rhombohedral Ag1 Cr1 S1 Se1 in R3m, Sb_Se, 1 out of 7
functional: DFT-PBE
net spin moment of the cell: 20 μB
largest spin moment on one atom: 2.700 μB

β-tin(IV) nitride, Ga_Sn, 1 out of 12
functional: PBE+D3
remark: doubtful
net spin moment of the cell: 0.000 μB
largest spin moment on one atom: 0.000 μB

CsO in Immm, N substituting for O, 1 in 16
functional: DFT (r2SCAN)
net spin moment of the cell: 1 μB
largest spin moment on one atom: 0.488 μB

orthorhombic intermetallic IrCo₂NiAl₄ in Pmm2, V_Al⁰ (next to 2 Co, 4 Ir and 2 Ni), 32-site supercell
functional: DFT-PBEsol
remark: doubtful
net spin moment of the cell: 1.27 μB

trigonal Ge7 Si4 Sn1 in P3m1, V_Ge⁰ (site 2 of 7), 36-site supercell
functional: DFT-PBEsol
remark: doubtful
net spin moment of the cell: 0.292 μB
largest spin moment on one atom: 0.020 μB

rutile TiO2 in P42/mnm, P substituting for O, 1 in 16
functional: DFT-PBEsol
remark: doubtful
net spin moment of the cell: 1 μB

chalcopyrite MgSiN2 in I-42d, neutral Mg vacancy, 32-atom cell
functional: PBE+D3
net spin moment of the cell: 2 μB
largest spin moment on one atom: 0.481 μB

tetragonal potassium chloroplatinite in P4/mmm, Sb_Pt, 1 out of 4
functional: DFT (r2SCAN)
net spin moment of the cell: 1 μB
largest spin moment on one atom: 0.289 μB

MnAlO3 in P-1, neutral Al vacancy, 30-atom cell
functional: DFT (LDA)
net spin moment of the cell: 1.001 μB
largest spin moment on one atom: 3.383 μB

tausonite (strontium titanium oxide), Sr_Ti⁰, 35-site supercell
functional: DFT (LDA)
remark: doubtful: the moment doesn't fit the electron count, so bands are partly filled on this k-mesh
net spin moment of the cell: 1.859 μB
largest spin moment on one atom: 0.101 μB

trigonal ordered GaSe₀.₅S₀.₅ in P3m1, Br_S (site 4 of 4), 1 out of 12
functional: PBE+D3(BJ)
remark: doubtful: the moment doesn't fit the electron count, so bands are partly filled on this k-mesh
net spin moment of the cell: 0.500 μB
largest spin moment on one atom: 0.030 μB

demicheleite-(Br) (bismuth sulfide bromide) in Pnma, Ge_Bi, 1 out of 8
functional: PBE+D3(BJ)
net spin moment of the cell: 1 μB
largest spin moment on one atom: 0.163 μB

perovskite KMgF3 in Pm-3m, neutral K vacancy, 40-atom cell
functional: DFT-PBEsol
remark: doubtful
net spin moment of the cell: 0.188 μB
largest spin moment on one atom: 0.007 μB

BaMgSe2 in R-3m, P substituting for Se, 1 in 14
functional: DFT-PBE
net spin moment of the cell: 0.999 μB
largest spin moment on one atom: 0.269 μB

orthorhombic ordered Mg₀.₄Zn₀.₆O in Imm2, Ag_Mg, 1 out of 6
functional: r²SCAN+D3(BJ)-ATM
net spin moment of the cell: 1 μB
largest spin moment on one atom: 0.312 μB

4H-silicon carbide, V_C⁰ (site 1 of 2), 72-site supercell
functional: DFT-PBEsol
net spin moment of the cell: 2 μB
largest spin moment on one atom: 0.093 μB

M'-type yttrium tantalate, V_Y⁰, 24-site supercell
functional: revTPSS
net spin moment of the cell: 3 μB
largest spin moment on one atom: 0.429 μB

cubic potassium iodide in Fm3̄m, V_K⁰, 32-site supercell
functional: DFT-PBEsol
remark: doubtful
net spin moment of the cell: 0.311 μB
largest spin moment on one atom: 0.032 μB

A-type yttrium(III) oxide in P3̄m1, As_O (6-fold site), (0001)-oriented, in-plane biaxial strain of +1%, 1 of 18 sites doped
functional: DFT-PBE
net spin moment of the cell: 1 μB
largest spin moment on one atom: 0.328 μB

CuAu-ordered Ga2PAs in P-4m2, neutral Ga-on-As antisite, 32-atom cell
functional: DFT-PBEsol
remark: doubtful: the moment doesn't fit the electron count, so bands are partly filled on this k-mesh
net spin moment of the cell: 0.885 μB
largest spin moment on one atom: 0.132 μB

GeSi9 in R3m, Mg substituting for Si (site 4 of 9), 1 in 36
functional: DFT-PBEsol
remark: doubtful
net spin moment of the cell: 0.142 μB
largest spin moment on one atom: 0.017 μB

SnGeO4 in I-4m2, In substituting for Sn, 1 in 5
functional: revTPSS
net spin moment of the cell: 1 μB
largest spin moment on one atom: 0.141 μB

orthorhombic ordered Ga₀.₇₅Al₀.₂₅P in Pmm2, Al_P⁰ (next to 4 Ga), 32-site supercell
functional: PBE+D3(BJ)
remark: doubtful: the moment doesn't fit the electron count, so bands are partly filled on this k-mesh
net spin moment of the cell: 0.889 μB
largest spin moment on one atom: 0.276 μB

trigonal Ga3 In1 S2 Se2 in P3m1, Fe_Ga (next to 1 In and 3 Se), 1 out of 12
functional: DFT-PBE
remark: doubtful: the moment doesn't fit the electron count, so bands are partly filled on this k-mesh
net spin moment of the cell: 4.102 μB
largest spin moment on one atom: 3.133 μB